DFT results

- CdZn3Se4 [Pmm2], +3.6% biaxial strain in the (100) plane: GGA-PBE length of lattice vector a 4.024 Å, b 8.584 Å, lattice parameter c 6.072 Å, crystallographic density Dx 4.943 g/cm³, average nearest-neighbor distance 2.542 Å, minimum distance from Zn to its nearest neighbors 2.511 Å
- CdZnS2 [P3m1, #156], (0001) in-plane biaxial strain of +4.5%, no out-of-plane cell relaxation: GGA-PBE (remark: doubtful) static εr 12.2
- Hf4S3Te3Se2, nanosheet, +1% in-plane biaxial strain: HSE ionization energy 5.18 eV
- CdMnSSe [Cm, #8]: PET-OMat-S (machine-learned potential) (remark: doubtful) Voigt–Reuss–Hill shear modulus 13.99 GPa, Young's modulus (Voigt–Reuss–Hill average) 38.39 GPa, isotropic Poisson ratio (VRH) 0.372, longitudinal wave speed cL in a polycrystal 3.931 km/s, transverse wave speed cT in a polycrystalline solid 1.772 km/s, elastic-constant Debye temperature TD 201.0 K
- Ta2NbN3 [R32, #155]: r²SCAN average volume per atom 10.8 Å3/atom
- BaPbHf2O6 [P4/mmm, #123], (001) in-plane biaxial strain of -4.5%, no out-of-plane cell relaxation: HSE06@PBE calculated band gap 4.79 eV
- CoNiSi4 [C2/m]: GGA-PBEsol average volume per atom 12.6 Å3/atom
- ZrHf2C2N [P3m1, #156], with the lattice vectors of TiHf2C2N: LDA calculated band gap 0.00 eV
- CdHg2Zn2S5 [Imm2], -0.75% biaxial strain in the (010) plane: GGA-PBE average volume per atom 23.6 Å3/atom
- cubic K3Bi: r²SCAN crystallographic density Dx 3.398 g/cm³, average nearest-neighbor distance 3.727 Å, length of lattice vector a 8.608 Å, average nearest-neighbor distance at the 8-coordinate K site 3.727 Å; vs expt.: a = 8.805 Å (HT, BiF3 type, phase stable above 673 K); K3Bi (hexagonal, P63/mmc): density 2.98 g/cm³ (calculated density)
- CaSi2 [Fm-3m, #225]: GGA-PBE (remark: doubtful: it includes the strain energy of another functional's geometry) E − E(R-3m) 875.1 meV/atom
- ScGe2SbTe5 [P3m1], -1.6% biaxial strain in the (0001) plane: rVV10 directionally averaged hole effective mass (harmonic mean) 0.158 m_e, energy relative to the unstrained structure 3.907 meV/atom, mean in-plane stress σ∥ (positive = tensile) -1.308 GPa
- MgZnCl4 [C2/m, #12], -0.8% (100) biaxial strain: PBE+D3(BJ) (remark: without LO-TO splitting) top zone-centre optical mode 331 cm⁻¹
- CrMoN2 [P-3m1, #164]: MACE-MPA-0 (machine-learned potential) formation energy per atom -0.44 eV/atom
- Tb2PtNi6Sn4 [R-3m, #166]: GGA-PBE length of lattice vector a 4.339 Å, lattice parameter c 42.87 Å
- AlPb2TaO6 [Amm2, #38]: SevenNet-l3i5 (machine-learned potential) formation energy per atom -2.20 eV/atom